Relaxed structures from a DFT study of the Cd vacancy at the Cd core of the 30° Shockley partial in CdTe (F-43m)

They can include metastable forms and reference structures, such as a clean host or a free molecule. Learned potentials proposed many of the starting structures, and made any amorphous part.

The defect in the dipole's cell (Cd287Te288, charge -2), relaxed in r2SCAN:
575
Lattice="24.8616 -22.7179 1.0841 23.4425 22.7179 -1.3517 0 0 18.5481" pbc="T T T"
Cd 33.187 11.853 -0.654
Cd 17.065 11.841 -0.59
Te 17.077 14.704 -0.641
Cd 30.56 8.05 -0.497
Te 22.469 10.864 -0.502
Te 30.519 10.881 -0.54
Cd 25.149 11.814 -0.49
Te 25.159 14.653 -0.487
Cd 19.774 15.629 -0.532
Cd 27.839 15.616 -0.514
Te 19.822 18.47 -0.499
Te 33.337 3.306 -0.36
Te 27.892 7.093 -0.434
Cd 22.488 8.019 -0.444
Te 27.883 18.449 -0.443
Cd 22.52 19.407 -0.425
Te 25.316 3.311 -0.317
Cd 27.98 4.258 -0.325
Te 30.898 -0.494 -0.092
Cd 17.446 0.384 -0.056
Cd 25.531 0.48 -0.124
Cd 33.542 0.473 -0.118
Te 20.352 -4.239 0.123
Cd 23.012 -3.297 0.058
Cd 31.103 -3.334 0.102
Te 36.585 -4.2 0.194
Te 17.759 -8.027 0.341
Cd 36.588 -7.067 0.301
Cd 15.036 -3.244 0.336
Cd 39.254 -3.161 0.401
Te 39.364 -0.28 0.375
Cd 12.412 -7.083 0.609
Cd 44.802 0.444 0.629
Te 9.734 -8.045 0.729
Te 12.392 -4.283 0.679
Cd 7.124 -3.287 0.838
Te 47.5 -0.469 0.792
Te 7.224 -0.452 0.955
Cd 4.584 0.502 1.066
Cd 40.033 4.448 1.204
Te 4.874 3.336 1.31
Cd 7.592 4.257 1.326
Te 7.656 7.112 1.433
Te 39.912 7.24 1.436
Cd 10.371 7.994 1.546
Te 13.121 3.188 1.612
Cd 13.065 11.82 1.627
Cd 37.178 0.766 1.679
Te 15.763 7.053 1.728
Cd 34.553 8.118 1.676
Te 18.424 10.879 1.734
Te 34.531 10.934 1.667
Te 37.317 3.534 1.783
Cd 15.779 4.185 1.783
Te 31.907 7.108 1.826
Cd 18.435 8.019 1.809
Te 26.502 10.873 1.829
Cd 21.109 11.818 1.805
Cd 29.179 11.83 1.785
Te 21.123 14.665 1.787
Te 29.175 14.662 1.798
Cd 23.812 15.607 1.827
Te 21.272 3.318 1.943
Cd 31.971 4.279 1.923
Te 23.861 7.093 1.883
Cd 26.537 8.035 1.883
Te 23.865 18.447 1.884
Cd 26.553 19.412 1.877
Cd 13.592 0.315 1.987
Te 29.325 3.304 2.01
Cd 23.943 4.252 1.989
Te 26.884 -0.475 2.208
Cd 21.514 0.488 2.18
Cd 29.543 0.477 2.208
Te 18.875 -0.473 2.258
Te 34.823 -0.501 2.302
Cd 24.378 -18.449 2.413
Te 32.484 -4.26 2.44
Te 24.378 -4.24 2.382
Cd 19.001 -3.299 2.449
Cd 27.05 -3.311 2.376
Te 21.729 -19.443 2.478
Te 24.474 -15.604 2.521
Cd 27.153 -14.656 2.492
Te 27.174 -11.808 2.518
Cd 29.86 -10.879 2.533
Te 21.778 -8.011 2.539
Te 29.843 -8.03 2.49
Cd 24.451 -7.076 2.481
Cd 32.533 -7.115 2.542
Cd 35.184 -3.356 2.491
Cd 19.164 -14.598 2.62
Te 35.244 -11.856 2.611
Cd 21.819 -10.843 2.565
Te 37.934 -8.029 2.635
Te 16.365 -4.28 2.622
Te 19.143 -11.773 2.671
Cd 16.413 -7.093 2.669
Te 40.619 -4.164 2.735
Cd 40.61 -7.034 2.754
Cd 40.869 0.647 2.848
Cd 13.771 -10.858 2.855
Te 13.748 -8.041 2.913
Cd 43.348 -3.291 2.9
Cd 11.117 -3.284 3.027
Te 43.472 -0.442 3.043
Cd 8.411 -7.09 3.061
Te 8.434 -4.267 3.138
Te 11.185 -0.477 3.322
Cd 8.572 0.532 3.255
Te 3.221 -0.463 3.364
Cd 0.558 0.493 3.376
Te 41.161 3.375 3.597
Te 8.949 3.344 3.653
Cd 38.575 8.125 3.777
Cd 11.716 4.185 3.86
Te 11.701 7.054 3.889
Te 35.893 7.218 4.007
Cd 14.395 7.976 4.041
Te 14.401 10.85 3.96
Cd 17.074 11.828 4.046
Cd 33.192 11.85 4.008
Te 17.086 14.69 3.997
Te 17.216 3.293 4.147
Cd 35.884 4.415 4.068
Te 19.813 7.094 4.141
Cd 30.562 8.053 4.149
Te 22.467 10.874 4.127
Te 30.521 10.883 4.104
Cd 25.149 11.819 4.145
Te 25.154 14.658 4.144
Cd 19.783 15.614 4.104
Cd 27.837 15.618 4.12
Te 19.828 18.463 4.14
Cd 19.884 4.244 4.249
Te 27.895 7.093 4.208
Cd 22.493 8.029 4.194
Te 27.878 18.452 4.186
Cd 22.53 19.401 4.204
Te 25.316 3.312 4.323
Te 33.296 3.327 4.272
Cd 27.979 4.259 4.325
Te 14.904 -0.499 4.497
Te 22.878 -0.463 4.511
Cd 25.534 0.482 4.518
Te 30.859 -0.5 4.56
Cd 17.525 0.48 4.582
Cd 33.475 0.52 4.604
Te 25.707 -19.396 4.731
Cd 28.399 -18.443 4.716
Te 28.415 -4.255 4.705
Cd 23.018 -3.297 4.696
Cd 31.102 -3.34 4.746
Cd 20.422 -18.457 4.776
Te 28.489 -15.596 4.809
Cd 23.135 -14.651 4.837
Cd 31.186 -14.669 4.84
Cd 25.825 -10.869 4.835
Te 25.799 -8.026 4.802
Cd 28.479 -7.098 4.802
Te 20.362 -4.248 4.767
Te 36.608 -4.199 4.841
Te 20.463 -15.611 4.921
Te 23.147 -11.81 4.879
Te 31.21 -11.815 4.855
Cd 33.911 -10.906 4.931
Te 33.908 -8.04 4.868
Cd 20.425 -7.076 4.863
Cd 36.593 -7.073 4.943
Cd 15.021 -3.281 4.941
Cd 17.795 -10.853 4.999
Te 17.762 -8.033 4.986
Cd 39.323 -3.303 5.113
Te 15.113 -11.775 5.172
Cd 12.415 -7.094 5.253
Te 12.39 -4.285 5.342
Te 39.563 -0.423 5.27
Te 9.734 -8.046 5.378
Te 47.511 -0.471 5.418
Cd 44.84 0.49 5.398
Cd 7.123 -3.292 5.464
Te 7.228 -0.455 5.572
Cd 4.583 0.5 5.685
Cd 12.49 0.304 5.823
Te 4.877 3.332 5.945
Cd 7.602 4.247 5.983
Cd 39.947 4.361 5.972
Te 7.657 7.103 6.079
Te 39.923 7.174 6.067
Cd 37.251 0.743 6.231
Te 13.034 3.172 6.178
Cd 10.376 7.967 6.229
Te 34.536 10.909 6.322
Cd 13.056 11.811 6.268
Te 37.255 3.5 6.387
Cd 15.743 4.088 6.439
Te 15.737 6.985 6.367
Cd 18.403 7.982 6.447
Cd 34.565 8.087 6.368
Te 18.417 10.846 6.369
Cd 21.099 11.8 6.44
Cd 29.174 11.826 6.427
Te 21.121 14.65 6.425
Te 29.164 14.658 6.436
Te 23.863 7.095 6.52
Te 31.906 7.112 6.477
Cd 26.539 8.035 6.525
Te 26.497 10.872 6.466
Cd 23.808 15.602 6.462
Te 23.861 18.444 6.52
Cd 26.552 19.407 6.512
Te 21.28 3.318 6.587
Cd 23.951 4.253 6.635
Cd 31.97 4.288 6.594
Te 29.329 3.298 6.657
Cd 21.528 0.486 6.821
Te 18.889 -0.468 6.893
Te 26.875 -0.479 6.856
Te 34.884 -0.504 6.899
Cd 29.533 0.469 6.881
Cd 24.37 -18.448 7.047
Te 24.373 -4.246 7.022
Cd 27.044 -3.315 7.013
Te 21.689 -19.41 7.12
Cd 27.143 -14.658 7.125
Te 29.844 -8.03 7.125
Cd 24.443 -7.083 7.118
Te 32.493 -4.259 7.077
Cd 35.198 -3.372 7.149
Cd 18.986 -3.299 7.072
Te 24.459 -15.605 7.152
Te 27.168 -11.811 7.154
Cd 21.811 -10.857 7.202
Cd 29.855 -10.88 7.168
Te 21.772 -8.024 7.181
Cd 32.534 -7.115 7.177
Cd 19.169 -14.633 7.252
Te 35.241 -11.876 7.261
Te 19.138 -11.806 7.306
Te 37.929 -8.04 7.279
Cd 16.413 -7.082 7.306
Te 16.352 -4.273 7.256
Cd 40.622 -7.107 7.418
Te 40.663 -4.248 7.437
Cd 13.769 -10.859 7.511
Te 13.749 -8.044 7.56
Cd 43.374 -3.33 7.565
Cd 8.4 -7.092 7.705
Cd 11.071 -3.227 7.657
Te 43.562 -0.485 7.749
Cd 40.939 0.54 7.664
Te 8.412 -4.271 7.777
Cd 8.626 0.421 7.89
Te 3.232 -0.467 7.991
Cd 0.572 0.488 8.012
Te 11.219 -0.493 8.144
Te 8.925 3.277 8.3
Te 41.171 3.318 8.282
Cd 38.592 8.076 8.42
Cd 11.695 4.037 8.516
Te 11.706 6.952 8.54
Te 14.393 10.824 8.592
Cd 33.188 11.842 8.649
Te 35.927 7.115 8.662
Cd 14.374 7.952 8.664
Te 30.517 10.876 8.745
Cd 17.074 11.783 8.688
Te 17.099 14.64 8.654
Te 17.201 3.24 8.79
Cd 35.945 4.29 8.816
Te 19.804 7.081 8.776
Cd 22.482 8.023 8.827
Cd 30.561 8.045 8.806
Te 22.459 10.87 8.766
Cd 25.14 11.819 8.781
Te 25.147 14.658 8.782
Cd 19.788 15.589 8.752
Cd 27.829 15.619 8.757
Te 19.844 18.434 8.804
Te 27.87 18.454 8.827
Te 33.312 3.31 8.921
Cd 19.852 4.227 8.877
Te 27.894 7.088 8.85
Cd 22.538 19.392 8.853
Te 14.859 -0.554 8.962
Te 25.324 3.309 8.967
Cd 27.991 4.252 8.977
Te 22.882 -0.465 9.158
Te 30.917 -0.498 9.194
Cd 17.443 0.382 9.218
Cd 25.542 0.477 9.176
Cd 33.562 0.509 9.238
Cd 28.389 -18.448 9.344
Te 28.412 -4.257 9.338
Cd 23.009 -3.3 9.334
Te 25.694 -19.398 9.362
Te 28.477 -15.6 9.441
Te 25.796 -8.029 9.438
Cd 28.476 -7.1 9.437
Te 20.35 -4.247 9.4
Cd 31.096 -3.34 9.381
Cd 20.401 -18.443 9.459
Cd 23.139 -14.655 9.482
Cd 31.173 -14.667 9.472
Te 23.144 -11.815 9.517
Te 31.205 -11.813 9.49
Cd 25.822 -10.871 9.473
Te 33.911 -8.032 9.504
Cd 20.417 -7.077 9.501
Te 36.632 -4.189 9.491
Te 20.462 -15.607 9.569
Cd 17.793 -10.873 9.636
Cd 33.903 -10.893 9.563
Te 17.757 -8.048 9.619
Cd 36.597 -7.057 9.588
Cd 15.034 -3.247 9.614
Te 15.117 -11.819 9.809
Cd 39.365 -3.269 9.779
Cd 12.407 -7.086 9.895
Te 9.731 -8.054 10.014
Te 12.39 -4.287 9.957
Te 39.605 -0.445 9.986
Cd 7.114 -3.285 10.109
Te 47.563 -0.483 10.07
Cd 44.901 0.476 10.108
Te 7.207 -0.45 10.223
Cd 4.563 0.499 10.331
Te 4.858 3.332 10.581
Cd 7.579 4.249 10.597
Cd 39.929 4.285 10.693
Te 7.647 7.103 10.706
Te 39.926 7.112 10.713
Cd 10.364 7.98 10.819
Te 13.117 3.184 10.885
Cd 13.057 11.798 10.9
Te 15.758 7.046 11.003
Cd 34.586 8.056 10.993
Te 18.424 10.862 11.026
Te 34.54 10.882 10.951
Te 37.303 3.268 11.088
Cd 15.775 4.179 11.056
Te 31.922 7.087 11.116
Cd 18.434 8.005 11.088
Te 26.491 10.875 11.1
Cd 21.107 11.808 11.084
Cd 29.167 11.832 11.06
Te 21.124 14.654 11.082
Te 29.164 14.664 11.07
Cd 23.809 15.605 11.107
Te 21.268 3.317 11.216
Te 23.853 7.094 11.154
Cd 26.528 8.037 11.158
Te 23.863 18.444 11.173
Cd 26.549 19.412 11.155
Cd 13.584 0.312 11.256
Te 29.353 3.289 11.3
Cd 23.939 4.252 11.264
Cd 32.007 4.256 11.268
Te 18.871 -0.479 11.532
Te 26.926 -0.472 11.496
Cd 21.509 0.486 11.456
Cd 29.605 0.459 11.531
Te 34.881 -0.526 11.558
Cd 24.374 -18.453 11.695
Te 32.461 -4.283 11.708
Te 24.378 -4.245 11.656
Cd 18.999 -3.306 11.724
Cd 27.05 -3.311 11.65
Cd 37.489 0.466 11.676
Te 21.696 -19.415 11.773
Te 24.46 -15.609 11.795
Cd 27.143 -14.663 11.766
Te 27.163 -11.817 11.791
Cd 21.805 -10.864 11.841
Cd 29.85 -10.89 11.806
Te 21.773 -8.03 11.814
Te 29.829 -8.042 11.762
Cd 24.444 -7.083 11.755
Cd 32.52 -7.133 11.812
Cd 35.155 -3.373 11.774
Cd 19.158 -14.655 11.913
Te 35.235 -11.872 11.886
Te 19.135 -11.824 11.944
Te 37.926 -8.056 11.916
Cd 16.41 -7.106 11.944
Te 16.363 -4.292 11.895
Cd 13.772 -10.883 12.143
Cd 40.626 -7.143 12.064
Te 40.686 -4.296 12.078
Te 13.746 -8.065 12.189
Cd 43.387 -3.349 12.232
Cd 8.4 -7.085 12.334
Cd 11.109 -3.281 12.3
Te 8.425 -4.263 12.409
Cd 41.082 0.483 12.383
Te 43.672 -0.522 12.462
Cd 8.562 0.531 12.523
Te 3.23 -0.464 12.647
Te 11.177 -0.475 12.593
Cd 0.568 0.49 12.69
Te 8.943 3.342 12.923
Te 41.211 3.281 12.982
Cd 11.712 4.181 13.133
Cd 38.601 8.056 13.054
Te 11.697 7.048 13.163
Te 14.398 10.84 13.236
Te 35.937 7.097 13.296
Cd 14.392 7.969 13.316
Cd 17.074 11.808 13.344
Cd 33.185 11.848 13.263
Te 17.093 14.663 13.324
Te 17.212 3.29 13.42
Cd 36.016 4.266 13.412
Te 19.808 7.09 13.423
Cd 30.559 8.047 13.422
Te 22.464 10.87 13.407
Te 30.516 10.878 13.371
Cd 25.144 11.819 13.42
Te 25.153 14.657 13.423
Cd 19.785 15.599 13.409
Cd 27.833 15.62 13.395
Cd 19.879 4.241 13.523
Te 27.891 7.09 13.476
Cd 22.488 8.026 13.469
Te 19.841 18.438 13.484
Te 27.877 18.454 13.462
Cd 22.529 19.397 13.501
Te 25.318 3.311 13.593
Te 33.371 3.279 13.578
Cd 27.984 4.255 13.597
Te 14.898 -0.504 13.764
Te 22.881 -0.466 13.781
Cd 25.538 0.479 13.785
Te 30.99 -0.477 13.863
Cd 17.518 0.478 13.853
Te 25.692 -19.395 14.015
Cd 28.386 -18.45 13.99
Te 20.363 -4.256 14.04
Te 28.421 -4.247 13.977
Cd 23.018 -3.3 13.969
Cd 31.104 -3.32 14.018
Te 38.946 -0.47 14.036
Cd 33.684 0.465 13.952
Cd 20.425 -18.471 14.143
Te 28.481 -15.602 14.081
Cd 23.138 -14.653 14.126
Cd 31.179 -14.681 14.115
Te 31.197 -11.829 14.128
Cd 25.823 -10.866 14.111
Te 33.878 -8.072 14.14
Te 25.801 -8.024 14.076
Cd 20.421 -7.085 14.135
Cd 28.481 -7.091 14.076
Te 36.527 -4.264 14.12
Te 20.472 -15.621 14.218
Te 23.147 -11.812 14.155
Cd 33.897 -10.931 14.208
Cd 36.558 -7.115 14.223
Cd 15.017 -3.285 14.211
Cd 17.79 -10.875 14.269
Te 17.761 -8.051 14.256
Cd 39.223 -3.302 14.302
Te 15.121 -11.833 14.442
Cd 12.409 -7.096 14.518
Te 9.729 -8.049 14.642
Te 12.386 -4.287 14.611
Cd 7.12 -3.288 14.739
Te 47.546 -0.48 14.738
Te 7.233 -0.453 14.849
Cd 44.873 0.453 14.941
Cd 4.588 0.502 14.97
Cd 12.488 0.305 15.092
Te 4.878 3.335 15.216
Cd 7.603 4.248 15.256
Cd 40.052 4.297 15.442
Te 7.66 7.104 15.352
Te 39.948 7.128 15.353
Te 13.033 3.172 15.452
Cd 10.379 7.97 15.504
Cd 13.063 11.822 15.542
Te 15.736 6.986 15.644
Cd 34.566 8.086 15.585
Te 34.535 10.909 15.57
Cd 15.743 4.089 15.714
Te 31.911 7.097 15.736
Cd 18.402 7.981 15.731
Te 18.419 10.844 15.666
Te 26.496 10.873 15.737
Cd 21.103 11.794 15.726
Cd 29.172 11.829 15.693
Te 21.131 14.64 15.722
Te 29.166 14.66 15.706
Cd 23.813 15.602 15.747
Te 37.363 3.366 15.766
Te 23.861 7.093 15.792
Cd 26.535 8.036 15.791
Te 23.871 18.44 15.811
Cd 26.558 19.405 15.795
Te 21.276 3.316 15.858
Te 29.343 3.301 15.922
Cd 23.945 4.253 15.899
Cd 32.001 4.267 15.86
Te 26.889 -0.475 16.118
Cd 21.522 0.484 16.085
Cd 29.55 0.469 16.118
Te 18.884 -0.469 16.163
Cd 24.365 -18.445 16.349
Te 24.378 -4.242 16.296
Te 32.494 -4.239 16.347
Cd 18.986 -3.3 16.342
Cd 27.051 -3.312 16.286
Te 35.156 -0.417 16.277
Te 24.474 -15.6 16.434
Cd 27.152 -14.651 16.402
Te 27.173 -11.804 16.428
Cd 29.859 -10.87 16.441
Te 29.848 -8.02 16.399
Cd 24.447 -7.079 16.392
Cd 32.538 -7.094 16.445
Cd 35.174 -3.269 16.413
Cd 37.902 0.645 16.414
Te 21.709 -19.406 16.467
Cd 19.168 -14.626 16.545
Te 35.247 -11.874 16.537
Cd 21.814 -10.853 16.478
Te 21.776 -8.019 16.454
Te 37.937 -8.032 16.55
Te 16.35 -4.273 16.525
Te 19.142 -11.798 16.58
Cd 16.412 -7.082 16.57
Te 40.641 -4.126 16.649
Cd 40.599 -6.979 16.675
Cd 13.769 -10.861 16.757
Te 13.749 -8.046 16.82
Cd 43.397 -3.115 16.834
Cd 11.072 -3.225 16.928
Cd 8.4 -7.088 16.97
Te 8.413 -4.269 17.047
Te 43.2 -0.341 17.017
Cd 8.633 0.426 17.166
Te 3.256 -0.471 17.282
Cd 0.596 0.477 17.325
Te 11.224 -0.492 17.416
Te 41.254 3.126 17.648
Te 8.93 3.282 17.574
Cd 38.596 8.116 17.648
Cd 11.7 4.043 17.791
Te 11.711 6.959 17.817
Te 35.914 7.195 17.907
Cd 14.378 7.965 17.94
Te 14.398 10.839 17.868
Cd 35.946 4.382 17.994
Te 17.202 3.242 18.064
Te 19.809 7.079 18.054
Te 14.862 -0.549 18.237
Cd 19.854 4.226 18.152
Te 22.873 -0.463 18.423
Te 25.719 -19.402 18.645
Cd 28.403 -18.444 18.622
Te 28.418 -4.251 18.616
Te 28.488 -15.595 18.717
Cd 31.18 -14.662 18.746
Cd 25.833 -10.86 18.748
Te 25.804 -8.019 18.713
Cd 28.484 -7.094 18.712
Cd 20.325 -18.405 18.78
Cd 23.156 -14.638 18.759
Te 23.156 -11.798 18.792
Te 31.208 -11.809 18.763
Cd 33.904 -10.888 18.834
Te 33.902 -8.028 18.775
Cd 20.421 -7.067 18.772
Te 20.483 -15.571 18.856
Cd 17.796 -10.851 18.902
Te 15.117 -11.781 19.067
